First-principles data

compound  symmetry  functional  excess enthalpy over a mechanical mixture of Cmcm CsYHgSe3 and Cmcm CsYHgS3 [meV/atom]
Cs2Y2Hg2SeS5  Amm2  r2SCAN meta-GGA  4.747